DFT-PBE predicts that B_i^{0} in tetragonal WSi2 (I4/mmm, tetragonal) (27-atom supercell) has an electronic DOS in a window of about ±0.4 eV centered on the Fermi energy of 0.223 states/eV per atom.
DFT-PBE gives the (0 1 0) surface plane of MnNiP (Pnma, orthorhombic) (5.2 Å thin film) a mean nearest-neighbour (NN) spacing of 2.267 Å, a film thickness measured between the outermost atomic centers of 3.703 Å and a shortest interatomic contact of 2.178 Å.
HSE06@PBE gives a (11-20) thin film of CdZnO2 (slab thickness of about 8 Å, indexed in the ordered cell, Cd atoms nearest the surface replaced with Hg) an ionization potential (IP) of 7.3 eV.
PBE0@PBE predicts that a sheet of ZrPI (remark: doubtful) has an electron affinity of 4.0 eV.